Simulation summary

| Compound | Case | Method | Remark | log10 of the backward rate constant in s⁻¹, including ZPE correction, at 125 °C | log10 of the backward rate constant in s⁻¹, including ZPE correction, at 400 °C |
|---|---|---|---|---|---|
| O vacancy in the near-interface region of SiO2 on polar-face 4H-SiC | 3.5 Å into the amorphous SiO2 from interface 1, the Si face, (0001), of 4H-SiC against SiO2, total charge +1, reaction: Si-H-Si → Si-Si + H on a nearby anion | HISS + transition-state theory with a kT/h prefactor | one path at one site in one model; the products have a lower arrangement; not checked against measurements | -7.2 | 1.3 |
| an O vacancy near the interface of GeO2 on Ge(001) | 2.1 Å into the amorphous GeO2 from interface 1, total charge +1, reaction: Ge-H-Ge → Ge-Ge + H on a nearby anion | HSE06 + transition-state theory with a kT/h prefactor | one path at one site in one model; the products have a lower arrangement; not checked against measurements | -16.4 | -4.2 |
| Si_2O≡Si dangling bond near the Si(001)/HfSiO4 interface | 0.7 Å into the Si from interface 1, the upper (001) face of Si against HfSiO4, total charge 0, reaction: among the atoms of Si• + HCl, a step that breaks O-Hf and O-H and forms Si-H and Si-Cl | RPBE + transition-state theory with a kT/h prefactor | one path at one site in one model; a more direct path may be much lower; not checked against measurements | -0.1 | 5.4 |
| an O vacancy near the interface of orthorhombic Hf0.5Zr0.5O2(100) on amorphous Al2O3 | 0.8 Å into the orthorhombic Hf0.5Zr0.5O2 from interface 1, total charge 0, reaction: the O vacancy + H2 → 2 H on its cations | HISS + transition-state theory with a kT/h prefactor | one path at one site in one model; the bonds that change differ from those named; a carrier stays in the bands, so the reacting atoms have another charge; not checked against measurements | 5.9 | 9.0 |
| Si dangling bond with three Si back-bonds in the near-interface region of Si(001) covered by HfO2 | 0.7 Å into the Si from interface 2, the lower (001) face of Si against HfO2, total charge 0, reaction: Si• + H2S → Si-SH + H | r²SCAN+rVV10 + transition-state theory with a kT/h prefactor | one path at one site in one model; a route with other bond changes is lower; the released atom ends up bonded, not free; not checked against measurements | 1.6 | 6.4 |
| N vacancy near the interface of pseudomorphic Al0.25Ga0.75N on GaN(0001) | 6.0 Å into the Al0.25Ga0.75N from interface 1, the Ga face, (0001), of GaN against Al0.25Ga0.75N, total charge +1, reaction: the N vacancy + H2 → 2 H on its cations | r²SCAN + transition-state theory with a kT/h prefactor | one path at one site in one model; the H2 is bound to the site; not checked against measurements | -9.8 | -0.3 |
| a Ga dangling bond (backed by three As) near the interface of Al2O3 on In0.5Ga0.5As(110) | 1.2 Å into the In0.5Ga0.5As from interface 1, the upper (110) face of In0.5Ga0.5As against Al2O3, total charge +1, reaction: Ga-H + H in a bond of the channel → bare Ga + H2 | r²SCAN + transition-state theory with a kT/h prefactor | one path at one site in one model; the bonds that change differ from those named; not checked against measurements | -1.8 | 4.4 |
| Ge DB (Si3≡Ge•) near the relaxed-Si0.75Ge0.25(001)/SiO2 interface | 0.5 Å into the Si0.75Ge0.25 from interface 2, total charge 0, reaction: Ge• + NH3 → Ge-NH2 + H | RPBE + transition-state theory with a kT/h prefactor | one path at one site in one model; the bonds that change differ from those named; the released atom ends up bonded, not free; the products have a lower arrangement; not checked against measurements | 9.2 | 11.0 |
| an O vacancy near the interface of orthorhombic HfO2(100) on amorphous SiO2 | 5.0 Å into the amorphous SiO2 from interface 1, total charge 0, reaction: Si-Si + a free H atom → Si• + H-Si, or a bridge of H | HSE06 + transition-state theory with a kT/h prefactor | one path at one site in one model; an end point may not be fully relaxed; may include a change elsewhere in the stack; more than one step, with one saddle converged; the path dips below its end; not checked against measurements | -1.2 | 4.8 |
| Si dangling bond bonded to two O atoms and one Si atom near the interface between SiO2 and Si(001) in model 2 | 0.9 Å into the amorphous SiO2 from interface 1, total charge 0, reaction: Si-F + H2O → Si-OH + HF | HISS + transition-state theory with a kT/h prefactor | one path at one site in one model; the products have a lower arrangement; not checked against measurements | -0.4 | 5.3 |
| a-ZrO2/a-Al2O3 interface with a nearby oxygen vacancy | 0.1 Å into the amorphous Al2O3 from interface 1, total charge +2, reaction: H in the O vacancy + H on a nearby anion → the vacancy + H2 | HSE06 + transition-state theory with a kT/h prefactor | one path at one site in one model; the vacancy has moved by the end; may include a change elsewhere in the stack; not checked against measurements | -1.5 | 4.6 |
| a-La2O3/a-SiO2 interface with a nearby oxygen vacancy | 5.9 Å into the amorphous SiO2 from interface 1, total charge +1, reaction: Si-H-Si → Si-Si + H on a nearby anion | HISS + transition-state theory with a kT/h prefactor | one path at one site in one model; the products have a lower arrangement; not checked against measurements | -2.2 | 4.2 |
| a regular Si-O bond near the interface of SiO2 on the polar faces of GaN | 1.3 Å into the amorphous SiO2 from interface 1, the Ga face, (0001), of GaN against SiO2, total charge 0, reaction: Si-O + NH3 → Si-NH2 + H-O | HSE06 + transition-state theory with a kT/h prefactor | one path at one site in one model; not checked against measurements | -25.7 | -9.7 |